*CH3CHC(O)CHCCHC → *CH2CHC(O)CHCCHC + *H over Ru(0001) / harmonic transition-state theory on RPBE//rev-vdW-DF2 / log10 of the forward rate coefficient in s⁻¹ at 200 °C 9.2 / log10 of the forward rate coefficient in s⁻¹ at 300 °C 9.9 / log10 of the forward rate coefficient in s⁻¹ at 400 °C 10.3 / log₁₀(k_−1/s⁻¹), reverse step, per site with θ = 1 for each reacting adsorbate, T = 300 °C 5.9